We ran r²SCAN on the (100) surface of Pd4Cu5 [I4/mmm] (8.0 Å film) and found that its density of states within about 0.2 eV of the Fermi level is 0.580 states/eV per atom. When a neutral Mg-on-Al antisite (site 2 of 3) in Mg-Al compound Mg5Al9 [R-3m] (56-atom host supercell) is calculated with HISS, the density of states within about 0.4 eV of the Fermi level is 0.353 states/eV per atom. When Sr3PbZr4Se12 [Pm] is calculated with SevenNet-l3i5 (machine-learned potential), the volume is 27 Å³ per atom. When Ti on the Sc site in a sheet of ScPS4 (1 in every 6 substituted) is calculated with HSEsol, the ionization potential is 6.5 eV. We ran HSE06 on PtPdV6Si3Ge [Pm] and found that its density of states within about 0.4 eV of the Fermi level is 0.426 states/eV per atom. When a neutral Se-on-Sb antisite (site 2 of 2) in Ge3Sb2Se2Te4 [Cm] (33-atom supercell, elemental reference states) is calculated with PET-OMat-S (machine-learned potential) (remark: doubtful: it includes the strain energy of another functional's geometry), the formation energy is 0.7 eV. When the (010) surface of Ag2TeS2Se [Cmc21] (12.6 Å film) is calculated with PBEsol, the surface energy is 0.0 J/m². When a neutral B vacancy in nickel boride (Ni2B) [Fm-3m] (24-atom host supercell) is calculated with r²SCAN, the density of states within about 0.4 eV of the Fermi level is 0.537 states/eV per atom. When Ga on the Si site (5-fold site) in yttrium iridium silicide (YIrSi3) [I4mm] (1 in every 15 substituted) is calculated with LDA (remark: doubtful: it includes the strain energy of another functional's geometry), the substitution energy is 0.3 eV. We ran PBEsol on the (010) facet of hafnium ruthenium silicide (HfRuSi) [Pnma] (8.1-Å-thick slab) and found that its surface energy is 2.7 J/m². When cesium palladium antimonide (Cs2PdSb2) [C2/c] is calculated with r²SCAN, the lattice constant a is 7.675 Å, the lattice constant b is 15.25 Å and the lattice constant c is 6.846 Å. When NaIBr3 [P-1] is calculated with CAM-B3LYP, the theoretical widest gap near the Fermi level is 5.420 eV and the theoretical gap between filled and empty levels is 5.420 eV. When the Ti-Nb-Mo-Al compound TiNb2Mo4Al [R-3m] is calculated with r²SCAN+SOC, the density of states within about 0.2 eV of the Fermi level is 0.894 states/eV per atom. When TaSiGe [P3112] is calculated with SCAN, the density of states within about 0.4 eV of the Fermi level is 0.298 states/eV per atom and the energy of mixing from TaSi2 and TaGe2 in the P6422 structure is 22.90 meV/atom. When the (100) facet of Y-Au-Ga compound YAu2Ga2 [I4/mmm] (6.0-Å-thick slab) is calculated with HSE06, the density of states within about 0.2 eV of the Fermi level is 0.548 states/eV per atom. When Sb on the Se site (site 2 of 4) in titanium hafnium tantalum selenide (TiHf2TaSe8) [P2/m] (1 in every 16 substituted) is calculated with optB88-vdW, the density of states within about 0.4 eV of the Fermi level is 0.346 states/eV per atom. We ran r²SCAN on the (100) facet of cobalt chromium arsenide (CoCrAs2) [Pmn21] (6.9-Å-thick slab) and found that its surface energy is 1.4 J/m². When Ba2ScFeO6 [Fm-3m] is calculated with r²SCAN (remark: not the ground state), the lattice constant a is 7.992 Å. We ran LDA on C on the N site (site 3 of 7) in yttrium scandium nitride (Y3Sc4N7) [Imm2] (1 in every 14 substituted) (remark: doubtful: it includes the strain energy of another functional's geometry) and found that its substitution energy is 4.4 eV. When neutral H at an interstitial site in SrMnTeO6 [P312] (27-atom supercell, elemental reference states) is calculated with r²SCAN+rVV10, the formation energy is 0.5 eV. We ran N12 on Cd on the Au site in Y-Au-Zn compound Y2AuZn [P4/mmm] (1 in every 8 substituted) and found that its density of states within about 0.4 eV of the Fermi level is 0.772 states/eV per atom. When Na on the Zr site (8-fold site) in Zr-Ni-Cu-Al compound ZrNiCuAl [P-6m2] (1 in every 8 substituted) is calculated with PBEsol, the substitution energy is 2.6 eV. When the (101) surface of Ti4Fe5Ga [P4/mmm] (5.7 Å film) is calculated with r²SCAN (remark: doubtful), the density of states within about 0.2 eV of the Fermi level is 0.568 states/eV per atom, the spin polarisation near the Fermi level is -14.65 % and the largest spin moment on one atom is 3.001 μB. We ran PBEsol on rhodium nickel silicide (Rh4NiSi2) [R-3m] and found that its elastic constant C33 is 371.2 GPa, its elastic constant C44 is 101.6 GPa, its Poisson's ratio (Hill average) is 0.326, its longitudinal speed of sound in a polycrystal is 6.198 km/s, its transverse speed of sound in a polycrystal is 3.148 km/s and its elastic Debye temperature is 445.4 K.